First-principles data

HSE06 (partly with r2SCAN force constants) + T-matrix and Boltzmann transport gives Sn replacing Si (Sn$_{Si}$) in zinc-blende GeSi (ordered structure, neutral defects at 1 × 10²⁰ cm⁻³, 300 K, RTA) (remark: the same calculation in r2SCAN missed its lab check; the real, disordered material conducts heat much less well) a frequency at which the cumulative κ$_{L}$ reaches 50% of its total of 1.5 THz and a phonon mean free path Λ corresponding to a normalized cumulative thermal conductivity of 50% of 590 nm.

r2SCAN + T-matrix and Boltzmann transport gives vanadium replacing Al in AlN (+2 charge state, 1 × 10²⁰ defects per cm³, at 300 K within the relaxation time approximation, excluding scattering by free carriers) (remark: this method missed its lab check on dopants that give free carriers; the defect's scattering is probably a little low) a frequency at which the cumulative κ$_{L}$ reaches 50% of its total of 3.8 THz and a phonon mean free path Λ corresponding to a normalized cumulative thermal conductivity of 50% of 490 nm.

HSE06 (partly with r2SCAN force constants) + T-matrix and Boltzmann transport gives a vacancy on Si's site in 4H-SiC (4H, hexagonal silicon site, +2 charge state, defect density 1e20 cm⁻³, electron-phonon scattering neglected, relaxation time approximation at 300 K) (remark: the same calculation in r2SCAN missed its lab check on dopants that give free carriers; the defect's scattering is probably a little low; the change in the bonds probably reaches beyond the atoms calculated; from a small supercell, whose images affect the defect strongly; a lower structure may have been missed; this charge state may not be the stable one) a frequency at which the cumulative κ$_{L}$ reaches 50% of its total of 2.4 THz and a phonon mean free path Λ corresponding to a normalized cumulative thermal conductivity of 50% of 1800 nm.

PBEsol (partly with r2SCAN force constants) + T-matrix and Boltzmann transport predicts that the Al interstitial (Al$_{i}$) in InP (+3 charge state, 1 × 10²⁰ defects per cm³, at 300 K within the relaxation time approximation, excluding scattering by free carriers) (remark: the same calculation in r2SCAN missed its lab check on dopants that give free carriers; the defect's scattering is probably a little low) has a frequency at which the cumulative κ$_{L}$ reaches 50% of its total of 0.90 THz and a phonon mean free path Λ corresponding to a normalized cumulative thermal conductivity of 50% of 670 nm.

PBEsol (partly with r2SCAN force constants) + T-matrix and Boltzmann transport predicts that Ta on Al's site in α-Al2O3 in R-3c (charge +2, no free-carrier scattering, 1e20 defects/cm³, 300 K, relaxation-time approximation) (remark: the same calculation in r2SCAN missed its lab check on dopants that give free carriers; the defect's scattering is probably a little low; may not be converged in the phonon mesh) has a frequency at which the cumulative κ$_{L}$ reaches 50% of its total of 5.3 THz and a phonon mean free path Λ corresponding to a normalized cumulative thermal conductivity of 50% of 26 nm.

HSE06 (partly with r2SCAN force constants) + T-matrix and Boltzmann transport gives Ge replacing In (Ge$_{In}$) in ZnInGaO$_{4}$ in R3m (single-mode RTA at T = 300 K, ordered approximant, net defect charge +1 e, 1×10²⁶ defects/m³, e-ph scattering omitted) (remark: the same calculation in r2SCAN missed its lab check on dopants that give free carriers; the defect's scattering is probably a little low; the real, disordered material conducts heat much less well) a frequency at which the cumulative κ$_{L}$ reaches 50% of its total of 1.7 THz and a phonon mean free path Λ corresponding to a normalized cumulative thermal conductivity of 50% of 190 nm.

r2SCAN + T-matrix and Boltzmann transport gives Hf on Zn's site in wurtzite ZnO in P63mc (charge +2, no free-carrier scattering, 1e20 defects/cm³, 300 K, relaxation-time approximation) (remark: this method missed its lab check on dopants that give free carriers; the defect's scattering is probably a little low; the change in the bonds probably reaches beyond the atoms calculated) a frequency at which the cumulative κ$_{L}$ reaches 50% of its total of 2.5 THz and a phonon mean free path Λ corresponding to a normalized cumulative thermal conductivity of 50% of 33 nm.

HSE06 (partly with r2SCAN force constants) + T-matrix and Boltzmann transport gives O on C's site in C in Fd-3m (neutral, 2 unpaired electrons, 1e20 defects/cm³, 300 K, relaxation-time approximation) (remark: the same calculation in r2SCAN missed its lab check; leaves out scattering by the defect's spin or reorientation; from a small supercell, whose images affect the defect strongly) a frequency at which the cumulative κ$_{L}$ reaches 50% of its total of 5.7 THz and a phonon mean free path Λ corresponding to a normalized cumulative thermal conductivity of 50% of 1900 nm.

HSE06 (partly with r2SCAN force constants) + T-matrix and Boltzmann transport gives the Ni interstitial (Ni$_{i}$) in GaN (300 K, defect conc. 1E20/cm3, q = +2, 2 unpaired e⁻, relaxation-time approx., excl. free-carrier scattering) (remark: the same calculation in r2SCAN missed its lab check on dopants that give free carriers; the defect's scattering is probably a little low; leaves out scattering by the defect's spin or reorientation) a frequency at which the cumulative κ$_{L}$ reaches 50% of its total of 2.0 THz and a phonon mean free path Λ corresponding to a normalized cumulative thermal conductivity of 50% of 1100 nm.

HSE06 (partly with r2SCAN force constants) + T-matrix and Boltzmann transport predicts that Sb replacing Ga (Sb$_{Ga}$) in corundum-type Ga$_{2}$O$_{3}$ (1e20 neutral defects per cm³ at 300 K, in the relaxation time approximation) (remark: the same calculation in r2SCAN missed its lab check) has a frequency at which the cumulative κ$_{L}$ reaches 50% of its total of 2.4 THz and a phonon mean free path Λ corresponding to a normalized cumulative thermal conductivity of 50% of 54 nm.

PBEsol (partly with r2SCAN force constants) + T-matrix and Boltzmann transport gives C replacing P (C$_{P}$) in zinc-blende BP (-1 charge state, 1 × 10²⁰ defects per cm³, at 300 K within the relaxation time approximation, excluding scattering by free carriers) (remark: the same calculation in r2SCAN missed its lab check on dopants that give free carriers; from a small supercell, whose images affect the defect strongly) a frequency at which the cumulative κ$_{L}$ reaches 50% of its total of 4.7 THz and a phonon mean free path Λ corresponding to a normalized cumulative thermal conductivity of 50% of 770 nm.

PBEsol (partly with r2SCAN force constants) + T-matrix and Boltzmann transport predicts that F replacing As (F$_{As}$) in cubic BAs in F$\bar{4}$3m (RTA at T = 300 K, 1×10²⁰ cm⁻³ neutral defects, F displaced from the lattice site after relaxation) (remark: the same calculation in r2SCAN missed its lab check; from a small supercell, whose images affect the defect strongly) has a frequency at which the cumulative κ$_{L}$ reaches 50% of its total of 1.7 THz and a phonon mean free path Λ corresponding to a normalized cumulative thermal conductivity of 50% of 800 nm.

PBEsol (partly with r2SCAN force constants) + T-matrix and Boltzmann transport gives the H interstitial (H$_{i}$) in Ge (+1 charge state, 1 × 10²⁰ defects per cm³, at 300 K within the relaxation time approximation, excluding scattering by free carriers) (remark: the same calculation in r2SCAN missed its lab check on dopants that give free carriers; the host's gap nearly or wholly closes in this functional; rough, as an atom is too loosely held to be harmonic) a frequency at which the cumulative κ$_{L}$ reaches 50% of its total of 1.1 THz and a phonon mean free path Λ corresponding to a normalized cumulative thermal conductivity of 50% of 650 nm.

r2SCAN + T-matrix and Boltzmann transport predicts that Fe replacing B (Fe$_{B}$) in cubic BN (neutral charge state, spin moment 5 μ$_{B}$, defect density 1×10²⁰ cm⁻³, within the RTA at 300 K) (remark: this method missed its lab check; leaves out scattering by the defect's spin or reorientation) has a frequency at which the cumulative κ$_{L}$ reaches 50% of its total of 10 THz and a phonon mean free path Λ corresponding to a normalized cumulative thermal conductivity of 50% of 100 nm.

r2SCAN + T-matrix and Boltzmann transport predicts that a vacancy on As's site in InAs (+3 charge state, 1 × 10²⁰ defects per cm³, at 300 K within the relaxation time approximation, excluding scattering by free carriers) (remark: this method missed its lab check on dopants that give free carriers; the defect's scattering is probably a little low; the host's gap nearly or wholly closes in this functional; a lower structure may have been missed; this charge state may not be the stable one) has a frequency at which the cumulative κ$_{L}$ reaches 50% of its total of 0.73 THz and a phonon mean free path Λ corresponding to a normalized cumulative thermal conductivity of 50% of 250 nm.

r2SCAN + T-matrix and Boltzmann transport predicts that Co replacing Mg (Co$_{Mg}$) in MgO (neutral charge state, spin moment 3 μ$_{B}$, defect density 1×10²⁰ cm⁻³, within the RTA at 300 K) (remark: this method missed its lab check; leaves out scattering by the defect's spin or reorientation) has a frequency at which the cumulative κ$_{L}$ reaches 50% of its total of 6.5 THz and a phonon mean free path Λ corresponding to a normalized cumulative thermal conductivity of 50% of 28 nm.